We ran DFT (r2SCAN) on Ta7CrAu4 (I4mm) and found that its mean density of states in a window of roughly ±0.4 eV centred on EF is 0.560 states/eV per atom.

When C2CrSc (P4/nmm) is calculated with PET-OMat-S (machine-learned potential), the arithmetic mean of the Voigt and Reuss shear moduli is 77.09 GPa, the Young's modulus (Voigt–Reuss–Hill average) is 204.5 GPa, the elastic constant C11 is 259.3 GPa, the elastic constant C12 is 206.7 GPa, the elastic constant C13 is 87.53 GPa and the elastic constant C33 is 497.9 GPa.

We ran DFT (r2SCAN) on Au6PdTi (C2/m) (-1% uniaxial strain along [100]) and found that its distance from Ti to its farthest first-shell neighbor is 2.907 Å and its average strain perpendicular to the loading direction is 0.439 %.

We ran SCAN+rVV10 on NbIr2Co (P4/mmm) and found that its mean atomic volume is 13.5 A^3/atom.

We ran DFT (r2SCAN) on AsFeIrLaP (C222) and found that its mean atomic volume is 17.9 A^3/atom.

We ran MS2 on Mn5Rh (P4/mmm) and found that its mean density of states in a window of roughly ±0.2 eV centred on EF is 0.836 states/eV per atom, its spin polarisation near the Fermi level is -40.34 % and its largest local magnetic moment (spin contribution) is 3.868 Bohr magnetons.

When GeMo2Se6 (C2/m) is calculated with rev-vdW-DF2, the mean atomic volume is 21.9 A^3/atom.

When Ti2InN (P63/mmc) (+1.6% biaxial strain in the (10-10) plane) is calculated with DFT (PBEsol), the mean atomic volume is 14.3 A^3/atom.

We ran hybrid DFT (HSE06) on Mg4Ge3Se5Te2 (R3m) (-3% biaxial strain in the (0001) plane, other dimensions held) and found that its average nearest-neighbor distance is 2.747 Å, its shortest Se–neighbor distance in the first coordination shell is 2.709 Å and its distance from Se to its farthest first-shell neighbor is 2.782 Å.

We ran DFT (r2SCAN) on Pt3ReSi4Y2 (P-4m2) (+3% biaxial strain in the (001) plane) and found that its mean atomic volume is 17.6 A^3/atom.

We ran PBEsol+SOC on AgEuFS (P4/nmm) and found that its calculated band gap Eg is 0.00 eV.

When Au4Si (I4/m) is calculated with DFT (PBEsol), the mean density of states in a window of roughly ±0.2 eV centred on EF is 0.296 states/eV per atom.